Calculated properties

crystal, space group, system, theory, remark, result
NH2/NH-terminated β-Si3N4(0001) with 6.0 NH2 nm⁻² and 6.0 NH nm⁻², -, "surface N atom (bonded to H and Si, and to Zr of the adsorbate; accepting an H bond from N, donating an H bond to N; 0.1 Å above the adsorbate-free surface's top heavy atom) beside the adsorbed product of the step N-H* + Zr(NEtMe)4 → N-Zr(NEtMe)3* + HNEtMe, surface coverage 0.67 nm⁻²", r2SCAN ΔSCF on r2SCAN+rVV10 geometries, "its lab check passed, but had no case like this; the product may have lower forms", "N 1s BE (vs. E_vac of the adsorbate-free surface, one-point calibration to experiment) 400.18 eV; N 1s binding energy shift relative to the substrate peak -0.24 eV; N 1s CLS in the initial-state approximation, relative to the substrate peak -0.20 eV; final-state term of ΔEB(N 1s) relative to the substrate peak -0.04 eV"
gaseous GeCl2(thf), -, name: dichloro(tetrahydrofuran)germanium, binary-encounter-Bethe (BEB) theory on G0W0 levels//ωB97X-D3(BJ), not checked against measurements, total electron impact ionisation cross-section at 70 eV 23.2 Å²; total electron impact ionisation cross-section at 100 eV 22.3 Å²; total electron impact ionisation cross-section at 200 eV 17.4 Å²; total electron impact ionisation cross-section at 500 eV 10.0 Å²; total electron impact ionisation cross-section at 1000 eV 6.04 Å²
α-cristobalite SiO2(101) with 4.9 single silanols per nm², -, "band of the symmetric Hf-C stretch of CH bonded to two C and Hf (mixed with the skeletal bend at Hf bonded to five C and three O; one mode per cell) at the reacting site after the step O-Hf(C5H5)(NMe2)(OH)* + H2O → O-Hf(C5H5)(OH)2* + HNMe2 (earlier: HfCp(NMe2)3 binds at O-H and loses NMe2 as HNMe2, then H2O replaces the grafted group's NMe2 with OH, releasing HNMe2), 1.6 nm² cell", DFT-PBEsol, "not checked against measurements; the product may have lower forms; less sure, as it couples to atoms that were held; rough, from few k-points", "infrared band strength per cell, summed over the two in-plane axes 22 km/mol"
RuF5 on Ru/Si-terminated RuSi(110) (CsCl type) with 6.2 Cl/nm² precoverage, -, 0.97 nm² of surface per periodic cell, rev-vdW-DF2, the surface itself rearranges; an adsorbed state may be short-lived; the search may have missed a lower arrangement of the layer, "closest Ru(ads)–Si(surf) contact 2.38 Å; shortest Ru(adsorbate)–Ru(surface) bond length 2.75 Å; closest F(ads)–Ru(surf) contact 2.13 Å; closest F(ads)–Si(surf) contact 1.73 Å; r_max(Ru–F), adsorbate-internal bonds 2.34 Å"
hydroxylated hexagonal La2O3(0001) at a coverage of 10.0 OH per nm², -, "band of the Hf-O stretch of OH bonded to Hf and La (one mode per cell) at the reacting site after the step O-H* + O-HfCl3* → (O)2HfCl2* + HCl (earlier: HfCl4 binds at O-H and loses Cl as HCl), cell covering 1.2 square nanometres", DFT-PBEsol, "not checked against measurements; one of several forms of this termination; the product may have lower forms; rough, from few k-points", "infrared band strength per cell, summed over the two in-plane axes 60 km/mol"
N/Rh(100) with 13.9 N atoms nm⁻² adsorbed on the originally clean surface, -, "removal of one surface atom as Rh(g), simulation cell with a 1.15 nm² cross-section parallel to the surface", RPBE//r2SCAN+rVV10, "not checked against measurements; a rebuilt layer, which a real surface needn't reach; an upper bound; r2SCAN+rVV10's magnetism here may be an artefact", "energy required for removal at the least strongly held site found, any ligands being taken from the surface 5.73 eV"
cubic gallium arsenide, No. 216, "As-site Bi at the As core of the 90° Lomer dislocation, Burgers vector 1/2⟨110⟩, line along ⟨110⟩, glide plane (001), core structure: 5/7 ring, one defect per 16.0 Å of line", HSE06 on r2SCAN geometries, the same calculation in r2SCAN missed its lab check in Si; the crystal between the cell's cores is strongly sheared, "defect–dislocation interaction energy at defect charge q = 0, with attraction counted as positive 0.58 eV"
4H-silicon carbide, No. 186, "defect pair of the fluorine interstitial and a chlorine-for-carbon substitution, 4H polytype, charge -1, spin 1/2, on the hexagonal site of C, about C1 symmetry, nucleus: Si with 4 C at 1.85 to 1.88 Å, 2.65 Å from the atom with the most spin", r2SCAN on HSE06 geometries, the isotropic part lacks core polarization, Fermi-contact hyperfine coupling a for silicon-29 -39.9 MHz; ²⁹Si anisotropic HFCC A_aniso (A∥ = A_iso + 2A_aniso) -1.26 MHz
single Hf atom adsorbed on the pristine β-Mo2N(001) surface, -, -, rev-vdW-DF2, the same calculation in r2SCAN+rVV10 missed its lab check on metal adatoms, energy change on adsorbing an isolated atom on the surface (negative if bound) -5.659 eV
"Cl-covered buckled-dimer Si0.5Ge0.5(100)-p(2×2) (3.3 Cl per nm², starting from the bare surface)", -, simulation cell with a 1.23 nm² cross-section parallel to the surface, r2SCAN+rVV10, one random arrangement of the alloy; this method missed its lab check on level shifts, VBM of the upper half of the slab vs. vacuum -5.83 eV; vacuum-referenced CBM projected on the upper half of the slab -5.28 eV
hexagonal titanium diboride, No. 191, Au_i diffusion, PBEsol on r2SCAN geometries, not checked against measurements; may not be converged with the cell's size, "formation energy of the highest transition state for Au migration, referenced to bulk Au 14.11 eV"
solid V(C10H21O)3O (C10H21O has SMILES CC(C)(C)C(C)([O-])C(C)(C)C), -, "molecular crystal, C2/c, Z = 4 (primitive cell), ordered model of the disordered structure", rev-vdW-DF2, this method missed its lab check on differences between like compounds; this functional's sublimation energies depend on the pseudopotentials, "electronic sublimation energy (no vibrational corrections) 161.4 kJ mol⁻¹; approximate solid-to-gas enthalpy change at 298 K (static energy change − 2RT) 156.5 kJ mol⁻¹; rigid-molecule static sublimation energy (in-crystal molecular geometry) 167.8 kJ mol⁻¹; ΔE_relax (isolated molecule, crystal geometry → optimized geometry) -6.4 kJ mol⁻¹"
hexagonal aluminum nitride, No. 186, "primary knock-on aluminum atom, wurtzite phase, 106 eV PKA bonded to 4 N, 192 atoms, T = 0 K, launched ~3° off [000-1] and 69° off the vector to a bonded neighbor, aimed to miss the N atom 3.1 Å ahead by 0.2 Å, one MD run", r2SCAN molecular dynamics, -, displacement of the primary knock-on atom from its lattice site at 35.78 fs 3.57 Å; displacement of the primary knock-on atom from its lattice site at 53.38 fs 4.21 Å; displacement of the primary knock-on atom from its lattice site at 80.78 fs 5.08 Å; displacement of the primary knock-on atom from its lattice site at 120.06 fs 5.94 Å; displacement of the primary knock-on atom from its lattice site at 179.75 fs 5.15 Å; displacement of the primary knock-on atom from its lattice site at 269.83 fs 4.55 Å
monoclinic P21/c ZrO2 co-doped with La (9.38%) and V (9.38%) on the cation sublattice, -, "cell and ions relaxed to zero stress, single Zr26La3V3O64 SQS cell", DFT (LDA), not checked against measurements, ε∞ (mean) 5.66
monoclinic gallium oxide, -, "defect pair of a zinc-for-gallium substitution and a nitrogen-for-oxygen substitution, charge +2, spin 1, on the Ga site with 4 O at a mean 1.84 Å and the O site with 3 Ga at a mean 1.91 Å, about C1 symmetry, nucleus: Ga with 5 O at 1.89 to 2.05 Å, 3.05 Å from the atom with the most spin", r2SCAN on HSE06 geometries, the ground state is unsure, CQ(⁶⁹Ga) 27.3 MHz; net spin within the atom's Voronoi cell 0.009 electrons
sapphire (alumina), -, "defect pair of an aluminum vacancy and a germanium-for-aluminum substitution, charge-state-specific ground-state geometry", DFT-r2SCAN, not checked against measurements, "charge-state -2 relaxation volume, Fermi level pinned to the valence band edge 4.8 Å3; relaxation volume in charge state -2 with the Fermi level at the conduction band minimum -11.1 Å3; dΔE_f/dε for (001) in-plane biaxial strain (positive in tension), q = -2, εF = 0 at the VBM -220 meV/%; slope of defect formation energy vs. tensile strain, uniaxial stress along [100], charge -2, Fermi level at the valence band edge -78 meV/%"
reaction Ti(CH3)Cp2* → TiCp2* + CH3* on Si-terminated TiSi(210) (axes b < c < a), -, -, rev-vdW-DF2, this method puts whole depositions too far uphill; the surface itself rearranges, ΔE_rxn (species adsorbed separately) -0.04 eV
GaAlAs2 (P-4m2) with Mg on 3.12% of the Al sites (3.4×10²⁰ cm⁻³), -, "ordered alloy, periodic array of neutral dopants, at the undoped r2SCAN lattice, no spin-orbit coupling", LAK on r2SCAN geometries, not checked against measurements, free-hole-to-acceptor ratio p/NA 1
Si3N4 with an overlayer of SiO2, -, Si atom (bonded to 1 O at 1.62 Å and 3 N at 1.75 to 1.77 Å; 3.6 Å from the defect's centre; 1.6 Å into the amorphous Si3N4 from the interface) at an N vacancy with added Cl (charge 0; 1.9 Å into the amorphous SiO2 from the interface) in a stack, HSE06 ΔSCF, atoms' shifts narrowly missed their lab check; one small model of the interface; atoms move off their sites; the frozen core made Si's shifts 12% too large in test molecules, Si 2p chemical shift relative to the same atom in the absence of the defect 0.26 eV
amorphous 1:4:1 indium-gallium-zinc oxide, -, "O atom (bonded to 1 Ga and 1 Zn; to 1 In, 1 Ga and 1 Zn without the defect; 1.43 Å from the defect) at interstitial H (charge -1; as a hydroxyl; nearest metals Zn at 2.4 Å, Ga at 2.5 Å, In at 2.6 Å, Zn at 2.7 Å and Zn at 2.7 Å)", DFT-r2SCAN, "not checked against measurements; a learned potential made the glass; it may ionize in a larger cell; metals trap two of the electrons, and in HSE06 such forms are almost never as stable as charge +1; without the cell's charged background, about 0.2 eV higher per unit of positive charge; with the core hole its sign may differ", "O 1s binding energy shift without final-state effects, relative to the O average in the defect-free film -0.93 eV; initial-state O 1s core-level binding energy shift relative to the same atom in the defect-free structure -0.53 eV"
"Ru(0001), with a full layer of H in fcc hollows", -, "C atom (bonded to 2 H, N and C) of intact adsorbed (3-aminopropyl)triethoxysilane, coverage 0.63 per nm²", PBEsol ΔSCF on r2SCAN+rVV10 geometries, "its lab check passed, but had no case like this; at best metastable, as a reacted form is lower", "C 1s BE (vs. EF, one-point calibration to experiment) 285.54 eV"
"MFM capacitor at V = 0 (film: Pca21 Hf0.5Zr0.5O2 (001), both electrodes: TiN (111) with Ti termination)", -, "8 cation planes thick, ordered alloy, rock-salt TiN strained to fit the film, abrupt single-domain model, polarization counted from cubic fluorite, with 1 O removed for each outermost cation at its top interface", RPBE on r2SCAN+rVV10 geometries, "not checked against measurements; a band edge is near the Fermi level in r2SCAN+rVV10, so carriers may spill into the film; electrons in the film probably pin an interface's barrier; such voltages were far off in lab checks, mostly with the wrong sign", built-in bias from the top-minus-bottom electron barrier difference at zero electric displacement 0.00 V
H-terminated Si(111) (one H per surface Si atom), -, "reaction Si-H* + Ti(NMe2)4 → Si-Ti(NMe2)3* + HNMe2 (ligand exchange on a hydrogen-ended surface), calculated in a cell of 1.15 square nanometers", r2SCAN+rVV10, -, "shift in the cell's dipole toward the vacuum after the step and purge of any gaseous product, referenced to the pre-step surface 0.72 e Å"
Si monovacancy near the interface between HfO2 and Si(001), -, "site coordinated to 4 Si in the Si layer, 1.7 Å below its upper (001) interface with HfO2 (interface 1)", DFT-HSE06, one site in one model; shallow levels aren't counted; the defect moves or rebonds away from this site; includes a wider rearrangement of the stack, equilibrium defect charge for the Fermi level at EC of Si 0.00 e